Tetrakis(dimethylamido)hafnium adsorbed on a full inhibitor layer of (dimethylamino)trimethylsilane (bound by SiMe3(NMe2) + H* → SiC3H9* + C2H7N; 2.7 per nm²), less one molecule per cell, on amorphous WO3 surface bearing 4.1 OH groups per square nanometer, a model of the native oxide on W metal (1.46 nm² periodic slab model) was studied in HSE06-D3(BJ)//r2SCAN+rVV10 (remark: not checked against measurements; one patch of a glass that a learned potential made), where its adsorption energy of the intact molecule, negative when bound equals -0.88 eV.
Within r2SCAN+rVV10, H2O adsorbed on a full inhibitor layer of ethanol (bound by EtOH + OH* → C2H5O* + H2O; 3.4 per nm²) on amorphous SiO2 with 4.1×10¹⁴ OH/cm² (1.45 nm² periodic slab model) (remark: this method missed its lab check on layers' densities and losses; one patch of a glass that a learned potential made; the slab has a lower form) is found to have an adsorption energy of the intact molecule, negative when bound of -0.62 eV.